4H-silicon carbide, chlorine–hydrogen defect pair (Cl_C–H_i), 4H polytype, charge -1, C1 but nearly Cs symmetry, local vibrational mode: the 2nd highest of 3; r2SCAN; deuterium isotopic shift Δν in the harmonic approximation (D substituted for the defect H): -369.6 cm-1; harmonic isotopic frequency ratio ω_H/ω_D (D substituted for the H atom of the defect): 1.351